CoPt (space group Pm-3m)
functional: EAM (force field)
remark: doubtful: the cell is unstable against strain in DFT
bulk modulus K: 233 GPa